Within r2SCAN meta-GGA, interstitial Zn near the amorphous-SiO₂-on-amorphous-InGaZnO₄ interface (model 2) (0.0 Å into the amorphous InGaZnO4 from interface 1, bonded to 4 O at charge +2) (remark: one site in one model; shallow levels aren't counted; includes a wider rearrangement of the stack; the defect moves or rebonds away from this site) is found to have a stable charge state across the a-InGaZnO₄ band gap of 2 e.